Calculated properties

gaseous GaMe2(NMe2) (name: (dimethylamido)dimethylgallium) was studied in binary-encounter-Bethe (BEB) theory on G0W0 levels//ωB97X-D3(BJ) (remark: not checked against measurements), where its electron energy at the peak of the ionization cross section equals 74 eV.
Within LDA, polar orthorhombic (Pca21) Hf0.5Zr0.5O2 with Sr on 3.12% of the cation sites and compensating vacancies on 1.56% of the O sites (clamped to the polar phase's (001) plane at +2% biaxial strain, in its own lowest orientation, one quasi-random Zr16Hf15SrO63 cell) (remark: not checked against measurements) is found to have an energy relative to the polar Pca21 film of -14.1 meV per formula unit.
diffusion of the pair of substitutional As and a vacancy on Si sites along the (011) twin boundary in MnP-type NiSi was studied in PBEsol (remark: not checked against measurements), where its migration barrier (along [100]) equals 1.38 eV, its migration barrier (along [01-1]) equals 1.38 eV, its migration barrier in the easiest direction minus the bulk's equals -0.20 eV and its migration barrier in the easiest direction minus the bulk's, plus the segregation energy equals -0.47 eV.
Within r2SCAN+rVV10, the reaction O-H* + Hf(NMe2)4 → O-Hf(NMe2)3* + HNMe2 (first ligand exchange) on hydroxylated monoclinic HfO$_2$ ($\bar{1}$11) with terminal OH, bridging OH and H$_2$O densities of 2.3, 2.3 and 2.3 nm⁻² respectively (computational cell spanning 1.31 nm^2) (remark: includes a rearrangement of the surface) is found to have a zero-point correction to the adsorption energy before reaction of -0.01 eV.
Within rev-vdW-DF2, Hf(MeCp)N adsorbed on Hf/N-terminated HfN(100) (remark: this method missed its lab check) is found to have a formation energy (against Hf(s), CH4(g), NH3(g) and H2(g)) of 4.39 eV.
Within r2SCAN+rVV10, Ti(OiPr)4 adsorbed on bare Pd(111) (molecular adsorption, coverage 0.61 nm⁻²) is found to have a shortest bond from adsorbate O to surface Pd of 2.23 Å, a largest change in Ti-O bond length on adsorption of 0.056 Å, a largest change in C-O bond length on adsorption of 0.025 Å and a largest change in C-H bond length on adsorption of 0.017 Å.
Within r2SCAN+rVV10, α-Al$_2$O$_3$(1$\bar{1}$02) (initially bare) at a coverage of 6.6 HBr/nm² (in-plane supercell area: 1.22 nm2) (remark: a rebuilt layer, which a real surface needn't reach) is found to have a highest occupied level of the slab's upper half (relative to vacuum) of -7.27 eV and a lowest unoccupied level of the slab's upper half (relative to vacuum) of -2.47 eV.
The reaction Ge-O-H* + ZnEt2 → Ge-O-ZnEt* + C2H6 (next cycle's ligand exchange; following O-H* + GeCl4 → O-GeCl3* + HCl and then O-GeCl3* + H2O → O-GeCl2(OH)* + HCl and then O-GeCl2(OH)* + H2O → O-GeCl(OH)2* + HCl and then O-GeCl(OH)2* + H2O → O-Ge(OH)3* + HCl; the grafted Ge is bonded to one O of the surface) on α-cristobalite SiO$_2$(101) surface with 4.9 single silanol groups/nm² (computational cell spanning 1.63 nm^2) was studied in r2SCAN+rVV10 (remark: other bonds change too), where its length of the new Zn-O bond in the product equals 2.18 Å.
A Ca dopant on a La site complexed with a Si dopant on an Al site (CaLa–SiAl) in rhombohedral perovskite lanthanum aluminate (charge state 0, C1 symmetry) was studied in r2SCAN, where its mean distance from Si to 6 O neighbours (for the defect's Si) equals 1.814 Å and its net spin moment equals 0 μB.
Within ωB97X-D3(BJ), the gas-phase abstraction Cu(dmap)2 + CH3 → Cu(CH3N(CH3)CHCH(CH3)O)(dmap) + CH4 (dmap: 1-dimethylamino-2-propoxide) is found to have a reaction entropy at 298 K and 1 bar of 4.4 J/(mol K) and a zero-point contribution to the reaction enthalpy of 4.3 kJ/mol.
the reaction Rh(MeCp)(chd)(g) + 12 O2(g) → Rh(s) + 12 CO2(g) + 15/2 H2(g) (chd: 1,3-cyclohexadiene) was studied in rev-vdW-DF2 (remark: this method missed its lab check, putting depositions too far uphill), where its electronic reaction energy equals -47.49 eV, its reaction free energy with each gas at 1 bar (200 °C) equals -51.96 eV, its reaction free energy with each gas at 1 bar (300 °C) equals -52.69 eV and its reaction free energy with each gas at 1 bar (400 °C) equals -53.44 eV.
Within r2SCAN+rVV10, the etch step (*Si)GeI3 + H2O(g) → *SiH + GeI3(OH)(g) (H2O breaking the last Ge-Si back bond) on slab of Si(111) whose top-layer atoms are each capped with one H (lateral cell size: 1.15 nm²) (remark: its k-points omit Γ, so the gap may be too wide) is found to have a highest occupied level of the slab (before the step, relative to vacuum) of -5.56 eV, a lowest unoccupied level of the slab (before the step, relative to vacuum) of -4.14 eV, a highest occupied level of the slab (after the step, with any gaseous product gone, relative to vacuum) of -5.05 eV and a lowest unoccupied level of the slab (after the step, with any gaseous product gone, relative to vacuum) of -3.62 eV.
Within PBEsol ΔSCF on r2SCAN+rVV10 geometries, a surface Y atom (bonded to 5 O, and to Cl of the adsorbate; 0.9 Å below the adsorbate-free surface's top heavy atom; one of 3 alike) beside reacted HCl (split into Cl (on Y) and H (on O)) on clean bixbyite Y$_2$O$_3$(111) surface (areal coverage of 0.52 per square nanometer) (remark: its lab check passed, but had no case like this; its calibration, in a metal, may not carry over; other products may be lower; less sure for a transition metal in a compound) is found to have a core-level Y 3d5/2 binding energy (from the vacuum level of the adsorbate-free surface, calibrated to one measured line) of 160.97 eV.
A C dopant on an O site complexed with a La dopant on a Zr site (CO–LaZr) in baddeleyite (zirconia) (charge 0, spin 1/2, on the O site with 4 Zr at a mean 2.21 Å, about C1 symmetry, nucleus: Zr with 6 O at 2.03 to 2.22 Å and 1 C at 2.54 Å, 2.54 Å from the atom with the most spin) was studied in r2SCAN on HSE06 geometries (remark: the isotropic part is numerically unsure by about 3 MHz; the isotropic part lacks core polarization; in a test radical the isotropic part was over 25% off the all-electron value), where its isotropic ⁹¹Zr hyperfine coupling a equals -45.9 MHz.
Within r2SCAN ΔSCF on r2SCAN+rVV10 geometries, a C atom (bonded to 3 H and N; one of 8 alike) of intact adsorbed Hf(NMe2)4 on clean bixbyite In$_2$O$_3$(111) surface (areal coverage of 0.56 per square nanometer) (remark: not checked against measurements) is found to have a core-level C 1s binding-energy shift (relative to C bonded to 3 H and N in gaseous Hf(NMe2)4, a mean over 8 such atoms) of -0.07 eV, an initial-state part of the C 1s shift (relative to C bonded to 3 H and N in gaseous Hf(NMe2)4, a mean over 8 such atoms) of 1.05 eV and a final-state (screening) part of the C 1s shift (relative to C bonded to 3 H and N in gaseous Hf(NMe2)4, a mean over 8 such atoms) of -1.12 eV.
aqueous [CrO2(C6H7O7)(OH)] (tetrahedral, singlet, ligand bound by 1 alcohol O, protonated at carboxyl O ×3; ligand, in any protonation state: citrate) was studied in B3LYP-D4/C-PCM with no outer waters, where its highest harmonic wavenumber equals 3726 cm-1.
A Ta interstitial (Ta$_{i}$) in gallium nitride (spin-polarized, total moment 1 μB at charge state +2 and 0 μB at charge state +1, not the lowest-energy structure but a metastable one at charge state +2) was studied in DD-r2SCAN (remark: the same atoms are lower as another defect; such values missed their lab check), where its relaxation energy (charge +2, from the geometry of charge +1) equals 0.79 eV, its Huang Rhys factor (charge +2, from the geometry of charge +1) equals 40, its effective phonon energy (charge +2, along the +2/+1 configuration coordinate) equals 17 meV, its relaxation energy (charge +1, from the geometry of charge +2) equals 0.82 eV, its Huang Rhys factor (charge +1, from the geometry of charge +2) equals 40 and its effective phonon energy (charge +1, along the +2/+1 configuration coordinate) equals 18 meV.
Within rev-vdW-DF2, Ru(chd)(CO)$_3$* → Ru(cyclo[CH$_2$CHCHCHCHCH])(CO)$_3$* + H* (chd = 1,3-cyclohexadiene) on Ru(10$\bar{1}$5) with a preadsorbed CO layer of 5.9 per nm² (1.69 nm² cell, chd: 1,3-cyclohexadiene) (remark: this method missed its lab check on clean surfaces' barriers; the barrier may be far too high, as the path may not begin at the reactant's lowest pose) is found to have an activation barrier from the adsorbed reactant of 1.65 eV.
CH$_4$ on an a-Si$_3$N$_4$ slab with 4.3 F and 4.3 NH groups per nm² (molecular adsorption, coverage 0.86 nm⁻²) was studied in r2SCAN+rVV10 (remark: not checked against measurements; one small patch, and a learned potential made the glass; the surface is metastable, as it has a lower form), where its adsorption energy (negative if bound) equals -0.23 eV.
Within r2SCAN, a Ga atom (bonded to 4 O; 3.98 Å from the defect) at an O vacancy holding two H (charge +2; as one H on metal and a hydroxyl; the missing O was bonded to 2 Ga and 1 Zn; nearest metals Ga at 1.7 Å, Ga at 1.9 Å, Zn at 2.3 Å, Zn at 2.7 Å and Ga at 3.4 Å) in amorphous gallium-zinc oxide (1:1 Ga:Zn) (remark: such values missed their lab check; a learned potential made the glass) is found to have a quadrupole coupling C_Q of ⁷¹Ga of -9.6 MHz and a field-gradient asymmetry η of 0.69.
a regular O atom near the interface of GeO$_2$ on Ge(001) (0.6 Å into the amorphous GeO2 from interface 1, total charge +1, reaction: H in a bond of the channel → H on the interface's O) was studied in HSE06 + transition-state theory with a kT/h prefactor (remark: one path at one site in one model; an end point may not be fully relaxed; more than one step, with one saddle converged; not checked against measurements), where its log10 of the zero-point-corrected reverse rate per second (at 125 °C) equals -11.5 and its log10 of the zero-point-corrected reverse rate per second (at 400 °C) equals -1.3.
Within r2SCAN+rVV10, the band of the symmetric N-C stretch of CH2 bonded to C and N (mixed with the N-Si stretch of SiH2 bonded to N and O; rock of CH3 bonded to C; the lower in wavenumber of 2 such; one mode per cell) at the reacting site before the step O-H* + O-SiH2(NEt2)* → (O)2SiH2* + HNEt2 (earlier: SiH2(NEt2)2 binds at O-H and loses NEt2 as HNEt2) on a-InGaZnO$_4$ terminated by OH at an areal density of 6.9 nm⁻² (slab model with a cell area of 1.2 nm²) (remark: such values missed their lab check in r2SCAN+rVV10; one small patch, and a learned potential made the glass) is found to have a harmonic wavenumber of 662 cm-1.
the gas-phase reaction HfI4 + cyclo[OSiH2OSiH2OSiH2OSiH2] → Hf(OSiH2OSiH2OSiH2OSiH2I)I3 (second reactant: a molecular model of a siloxane ring of four Si; surface modeled: silica) was studied in ωB97X-D3(BJ) (remark: the new group bends back onto the metal, which a surface may not allow), where its zero-point contribution to the reaction enthalpy equals 2.2 kJ/mol.
Within r2SCAN molecular dynamics, the recoil ejection of AlCl from the surface of surface obtained by adding 10.9 Cl atoms per nm² to bare Al(111) (kick along the outward normal to the group fragment of 1 Al and 1 Cl as a whole with ligands that it shared with its neighbours, which has 7 Al-Al and 1 Cl-Al bonds to the surface and whose Al lies 5.66 Å below the highest atom, 0.83 nm² cell at 0 K, one trajectory after a recoil of 3.125 eV) is found to have a force pulling the fragment of 1 Al and 1 Cl back (at 17.06 fs) of 1.29 eV/Å, a force pulling the fragment of 1 Al and 1 Cl back (at 36.17 fs) of 1.00 eV/Å, a force pulling the fragment of 1 Al and 1 Cl back (at 57.13 fs) of 0.80 eV/Å, a force pulling the fragment of 1 Al and 1 Cl back (at 81.34 fs) of 0.80 eV/Å, a force pulling the fragment of 1 Al and 1 Cl back (at 111.74 fs) of 0.76 eV/Å and a force pulling the fragment of 1 Al and 1 Cl back (at 145.71 fs) of 0.57 eV/Å.